First-principles data

[DFT-PBE] Fe2O3 in Imm2: maximum local moment m_max = 3.09 Bohr magnetons, μ_0M = 0.00 T, min(E_non-FM) − E_FM = -696 meV per magnetic atom [observed: Fe2O3 (maghemite (γ)): saturation magnetisation = 0.54 T (298 K); Fe2O3 (α, R-3c): ordered moment = 4.9 μB (for Fe)]
[DFT-PBE] LaTaSiO6 in P1, no spin: heat of formation = -3.1 eV per atom
[r²SCAN+U] MnSeO4·H2O in C2/c: maximum local moment m_max = 4.22 Bohr magnetons, μ_0M = 0.00 T, min(E_non-FM) − E_FM = -8 meV per magnetic atom
[DFT-r2SCAN] HfTi2NbGe in I4/mmm: volume = 18 Å³ per atom
[an optimally tuned hybrid (PBE-based)] MgS2O6 in P21/c: calculated direct–fundamental bandgap difference (optimally tuned hybrid functional) = 0.03 eV, tuned short-range Fock exchange fraction α = 35.7 %, spatial spread of the Wannier orbital on which the hybrid functional is tuned = 1.56 Å²
[r²SCAN+rVV10] Rb3As7 in P21: heat of formation = -0.4 eV per atom
[DFT-PBE] LiTa2CN2 in P-3m1: D_calc = 10.48 g/cm3, signed distance to the hull of all other phases (positive above) = 76 meV atom⁻¹, cohesive energy = 6.91 eV per atom, Fermi-level density of states = 0.31 per eV per atom
[DFT-PBE] MnOBr in R-3: volume = 19 Å³ per atom
[r²SCAN+rVV10] LuAcCl6 in P3: net spin moment = 0.0 μB per atom
[DFT-HSE06] Na2TiS3 in C2/m: heat of formation = -1.4 eV per atom
[DFT-r2SCAN] Sr4Fe4O11 in P4/mmm: heat of formation = -2.3 eV per atom
[DFT-r2SCAN] KBaTe4 in P4/nbm: net spin moment = 0.0 μB per atom
[PBE+U] FeNbBr6 in C2 (remark: the magnetic order is undecided): maximum local moment m_max = 3.54 Bohr magnetons, μ_0M = 0.12 T, min(E_non-FM) − E_FM = -6 meV per magnetic atom
[HSEsol] Rb2AlS2I in Cccm: volume = 32 Å³ per atom
[DFT-r2SCAN] wolframite-type GaTaO4: incompressibility = 224 GPa
[DFT-HSE06] CsLiZn3Se4 in R3m: calculated smallest direct band-gap energy E_g,dir = 2.19 eV